[PBEsol] CsRbTl2Hg2S4 [P2], -0.5% biaxial strain in the (001) plane: lowest q = 0 optical phonon frequency ν_opt (minus sign if imaginary) = 10.32 cm^-1, relative permittivity εr (electronic contribution, averaged over directions) = 5.349, zero-frequency electronic refractive index (directional average) = 2.313
[vdW-DF-C09] NaICl6 [R-3] (remark: doubtful): electron effective mass m* = 2.63 m₀
[PBEsol] Hg3Zn3Se2S2Te2 [Cm]: heat of formation = -0.36 eV/atom
[PBEsol] ZrCo2P2 [I4/mmm]: volume = 12.4 Å3/atom
[PET-OMat-S (machine-learned potential)] zinc-blende GaSb [F-43m], +0.8% biaxial strain in the (111) plane: volume = 30.4 Å3/atom
[HSE06] Sn2PbSi [P-6m2]: volume = 32.2 Å3/atom
[HSE06+D3] 1T-SnSe2 [P-3m1], [11-20], [0001] shear strain component = +2.25% (remark: without LO-TO splitting): highest-frequency Γ mode without LO–TO splitting = 259 cm^-1
[r²SCAN] cubic AlP, (110) biaxial strain, ε = +0.5%: volumetric mass density = 2.333 g/cm^3, ⟨dNN⟩ = 2.372 Å, shortest Al nearest-neighbour distance = 2.372 Å, distance from aluminum to the furthest atom in its first coordination sphere = 2.378 Å, out-of-plane strain ε⊥ for the (110) orientation = -0.291 % [measured: unstrained AlP (cubic, F-43m): density 2.4 g/cm³ (300 K)]
[PBEsol] Al2CS [P-4m2]: bulk modulus = 118 GPa
[optB88-vdW] In3P2As [P-3m1], +0.5% uniaxial strain along [0001]: volume = 22.3 Å3/atom
[PBEsol] TiTaAl2 [Pmmm]: calculated band gap = 0.00 eV
[rVV10] ScBrCl2 [P1]: ω_max(Γ) of the simulation cell = 329.9 cm^-1, mixing energy relative to ScBr3 and ScCl3 in the R-3 structure = 3.450 meV atom⁻¹